Computed values

With DFT (LDA), we obtain for hexagonal vanadium disilicide (0001) (d$_{slab}$ = 6.4 Å) (remark: doubtful) a WF of 4.4 eV. Experimentally, VSi2 (P6222) has a work function of 3.2 eV (298 K).
With DFT (r2SCAN), we obtain for a (11$\bar{2}$0)-oriented slab of LiSn$_2$As$_2$ (approximately 8 Å thick, with Ga on the outermost Sn sites) a WF of 4.6 eV.
With r²SCAN+SOC, we obtain for LaB$_5$C (110) (P4mm) (d$_{slab}$ = 14.7 Å) a WF of 4.5 eV.
With r²SCAN+D3(BJ)-ATM+SOC, we obtain for a sheet of HfZrSe2Te2 (P2/m) (4 layers) a WF of 5.0 eV.
Calculations on a sheet of HfTe2 (P-3m1) (3 layers) with SCAN yield a WF of 4.8 eV.
Calculations on the (111) surface of L12 TiPd3 (Pm-3m) (6.7 Å film) with DFT (PBE) yield a WF of 4.7 eV.
Calculations on a (010)-oriented slab of iron diantimonide (approximately 13 Å thick, with Sn on the outermost Sb sites) with DFT (r2SCAN) (remark: doubtful) yield a WF of 4.1 eV.
With DFT (PBEsol), we obtain for delta′-dititanium nitride (110) (d$_{slab}$ = 4.4 Å) a WF of 3.3 eV.
With PBE+D3(BJ), we obtain for Si$_2$CGe (11$\bar{2}$0) (R3m) (d$_{slab}$ = 6.7 Å) a WF of 4.6 eV.
With DFT (PBEsol), we obtain for the (001) surface of SrPtIn2 (Cmcm) (7.9 Å film) a WF of 3.7 eV.
With DFT (PBEsol), we obtain for a (100)-oriented slab of nickel monogermanide (approximately 8 Å thick, with Al on the outermost Ge sites) a WF of 4.3 eV.
With DFT (PBE), we obtain for iron palladium (11$\bar{2}$0) (R$\bar{3}$m) (d$_{slab}$ = 6.8 Å) a WF of 4.4 eV.